Calculated properties

| formula | system | theory | remark | result |
|---|---|---|---|---|
| amorphous In-Ga-Zn oxide (In:Ga:Zn = 3:2:1) | O atom (neighbours Ga at 1.86 Å (which has 4 O), Ga at 1.93 Å (5 O), In at 2.28 Å (6 O), In at 2.37 Å (6 O)), defect-free, quenched sample 8, 1 eV broadening, energy scale calibrated to ZnO's measured peak | r2SCAN with a full core hole | not checked against measurements; a learned potential made the glass | O K-edge absorption intensity at the top of peak 1 of 2 (as a cross section) 1.32 Mb; peak absorption cross section at the oxygen K edge (2nd peak out of 2) 0.87 Mb |
| amorphous form of Ga2O3 | O atom (neighbours Ga at 1.82 Å (which has 5 O), Ga at 1.82 Å (4 O), Ga at 1.93 Å (5 O)), defect-free, quenched sample 7, 1 eV broadening, energy scale calibrated to ZnO's measured peak | LAK with a full core hole on r2SCAN geometries | not checked against measurements; a learned potential made the glass | O K-edge absorption intensity at the top of peak 1 of 3 (as a cross section) 1.00 Mb; peak absorption cross section at the oxygen K edge (2nd peak out of 3) 0.82 Mb; O K-edge absorption cross section at the 3rd of 3 peaks 0.44 Mb |
| amorphous In-Ga-Zn oxide (In:Ga:Zn = 1:4:1) | O atom (of a hydroxyl; neighbours Ga at 1.94 Å (which has 4 O), Zn at 2.04 Å (4 O); H at 0.970 Å; 0.97 Å from the defect) at interstitial H (charge +1; as a hydroxyl; nearest metals Ga at 2.5 Å, Zn at 2.5 Å, In at 3.0 Å, Ga at 3.4 Å and In at 3.4 Å), 1 eV broadening, energy scale calibrated to ZnO's measured peak | LAK with a full core hole on r2SCAN geometries | not checked against measurements; a learned potential made the glass | O K-edge peak absorption cross section (single peak) 1.59 Mb |
| amorphous InGaZnO4 of low density (5.24 g/cm³) | O atom (neighbours Zn at 1.87 Å (which has 3 O), Zn at 1.92 Å (4 O), Zn at 1.92 Å (4 O)), defect-free, quenched sample 8, 1 eV broadening, energy scale calibrated to ZnO's measured peak | LAK with a full core hole on r2SCAN geometries | not checked against measurements; a learned potential made the glass | O K-edge absorption intensity at the top of peak 1 of 4 (as a cross section) 0.76 Mb; peak absorption cross section at the oxygen K edge (2nd peak out of 4) 0.88 Mb; O K-edge absorption cross section at the 3rd of 4 peaks 0.63 Mb; O K-edge NEXAFS peak height (absolute cross section, 4th of 4 peaks) 0.37 Mb |
| amorphous oxide with a metal composition of In:Ga:Zn = 2:1:3 | O atom (neighbours Ga at 1.86 Å (which has 4 O), Zn at 2.02 Å (4 O), Zn at 2.04 Å (4 O), In at 2.20 Å (5 O)), defect-free, quenched sample 2, 1 eV broadening, energy scale calibrated to ZnO's measured peak | r2SCAN with half a core hole | not checked against measurements; a learned potential made the glass | O K-edge absorption intensity at the top of peak 1 of 3 (as a cross section) 1.07 Mb; peak absorption cross section at the oxygen K edge (2nd peak out of 3) 1.47 Mb; O K-edge absorption cross section at the 3rd of 3 peaks 0.38 Mb |
| non-crystalline In-Ga oxide of metal composition In:Ga = 1:5 | O atom (neighbours Ga at 1.86 Å (which has 4 O), Ga at 1.91 Å (4 O), Ga at 2.03 Å (4 O); 1.69 Å from the defect) at an O vacancy (charge +2; the missing O was bonded to 3 Ga; nearest metals Ga at 2.2 Å, Ga at 2.3 Å, Ga at 2.3 Å, Ga at 3.4 Å and In at 3.4 Å), 1 eV broadening, energy scale calibrated to ZnO's measured peak | r2SCAN with half a core hole | not checked against measurements; a learned potential made the glass | O K-edge absorption intensity at the top of peak 1 of 3 (as a cross section) 1.42 Mb; peak absorption cross section at the oxygen K edge (2nd peak out of 3) 0.77 Mb; O K-edge absorption cross section at the 3rd of 3 peaks 0.54 Mb |
| amorphous oxide with a metal composition of In:Ga:Zn = 1:3:2 | O atom (neighbours Ga at 1.86 Å (which has 4 O), Zn at 1.95 Å (4 O), Zn at 1.97 Å (4 O), In at 2.32 Å (6 O)), defect-free, quenched sample 7, 1 eV broadening, energy scale calibrated to ZnO's measured peak | r2SCAN with half a core hole | not checked against measurements; a learned potential made the glass | O K-edge absorption intensity at the top of peak 1 of 3 (as a cross section) 1.30 Mb; peak absorption cross section at the oxygen K edge (2nd peak out of 3) 1.27 Mb; O K-edge absorption cross section at the 3rd of 3 peaks 0.55 Mb |
| non-crystalline In-Zn oxide of metal composition In:Zn = 2:1 | O atom (neighbours Zn at 2.06 Å (which has 4 O), In at 2.12 Å (5 O), In at 2.16 Å (5 O), In at 2.52 Å (6 O); 1.9 Å from the defect) at an O vacancy (charge +2; the missing O was bonded to 3 In; nearest metals In at 1.9 Å, In at 2.2 Å, In at 2.5 Å, In at 3.0 Å and In at 3.2 Å), 1 eV broadening, energy scale calibrated to ZnO's measured peak | r2SCAN with a full core hole | not checked against measurements; a learned potential made the glass | O K-edge absorption intensity at the top of peak 1 of 5 (as a cross section) 0.85 Mb; peak absorption cross section at the oxygen K edge (2nd peak out of 5) 0.85 Mb; O K-edge absorption cross section at the 3rd of 5 peaks 0.40 Mb; O K-edge NEXAFS peak height (absolute cross section, 4th of 5 peaks) 0.42 Mb; O K-edge NEXAFS peak height (absolute cross section, 5th of 5 peaks) 0.43 Mb |
| non-crystalline In-Ga oxide of metal composition In:Ga = 2:1 | O atom (neighbours Ga at 1.86 Å (which has 4 O), In at 2.16 Å (6 O), In at 2.16 Å (6 O)), defect-free, quenched sample 1, rearranged to a lower form, 1 eV broadening, energy scale calibrated to ZnO's measured peak | r2SCAN with a full core hole | not checked against measurements; a learned potential made the glass | O K-edge absorption intensity at the top of peak 1 of 5 (as a cross section) 1.10 Mb; peak absorption cross section at the oxygen K edge (2nd peak out of 5) 0.82 Mb; O K-edge absorption cross section at the 3rd of 5 peaks 0.48 Mb; O K-edge NEXAFS peak height (absolute cross section, 4th of 5 peaks) 0.53 Mb; O K-edge NEXAFS peak height (absolute cross section, 5th of 5 peaks) 0.51 Mb |